Calculated properties

crystal	symmetry	system	functional	remark	result
CuGe2As3	Cc, no. 9	at 1.5 GPa	r2SCAN	-	maximum distance from Cu to its first-shell neighbors 2.344 angstrom; relative change in volume ΔV/V0 -1.949 %
BeZnTe2	Pm, no. 6	-	PBEsol	-	calculated min. direct gap 1.847 eV
Zn4SSe3	Pmm2, no. 25	-	LDA	-	CBM effective mass 0.10 mₑ
MnCoPd2Cu8	I4mm, no. 107	on the lattice of MnCoPd2Ni8	HSE06	-	net magnetic moment μ 0.6 μB/atom
IrCo4Rh2	R3m, no. 160	-	MACE-MPA-0 (machine-learned potential)	without LO-TO splitting	highest-frequency Γ mode without LO–TO splitting 245 cm^-1
Ba4YSbO8	Cmmm	-	evGW0@r²SCAN	-	calculated VBM–CBM gap 4.7 eV
Rb2TeO2F4	I4/m	-2.25% uniaxial strain along [100]	LDA	-	calculated VBM–CBM gap 3.4 eV
TaNb2VN4	Pmm2, no. 25	-	r2SCAN	-	lattice constant a 2.909 angstrom; b-axis lattice constant 5.654 angstrom; c lattice constant 5.020 angstrom; volumetric mass density 9.525 g cm⁻³; mean nearest-neighbour distance 2.172 angstrom; shortest V–neighbor distance in the first coordination shell 2.151 angstrom
CrAu2	Pnma	at 6 GPa	PBEsol+DMFT	-	largest local d moment surviving at long times in the paramagnet 4.291 μ_B; largest instantaneous d-shell magnetic moment 4.382 μ_B
La5Ga3	P6_3/mcm, no. 193	-	r²SCAN+rVV10	-	near-Fermi-level density of states (DOS, window half-width ≈ 0.4 eV) 1.026 states/eV per atom
SnPt4S10	C2/m, no. 12	at 4.5 GPa	HSE06+D3(BJ)	-	calculated VBM–CBM gap 0.8 eV
Pd6Ga	R-3, no. 148	-	MACE-MPA-0 (machine-learned potential)	-	min. optical phonon freq. at Γ (imag. as negative) -34.89 cm^-1
dicobalt germanide (Co2Ge)	Pnma, no. 62	-1.6% uniaxial strain along [010]	PBEsol+DMFT	-	largest local d moment surviving at long times in the paramagnet 0.328 μ_B; largest instantaneous d-shell magnetic moment 1.429 μ_B; quasiparticle mass enhancement 1.632
La2Sc2HfZrPt4	C222, no. 21	+2.25% shear strain between [100] and [001]	MGGAC	-	near-Fermi-level density of states (DOS, window half-width ≈ 0.2 eV) 0.821 states/eV per atom
TiCoNi2	P4/mmm	+2% biaxial strain in the (001) plane	mBEEF	-	net magnetic moment μ 0.2 μB/atom
Ag3InP2O8	C2/m, no. 12	-	HSE06	-	shortest O–neighbor distance in the first coordination shell 1.517 angstrom; maximum distance from O to its first-shell neighbors 1.551 angstrom